Computed values

formula & space group & functional & energy of formation [eV/atom] \\
\hline
CdF₃In & Pm-3m & HSE06 & -2.01 \\
Bi₃Br₂Ca₆I & C2/m & r²SCAN & -1.49 \\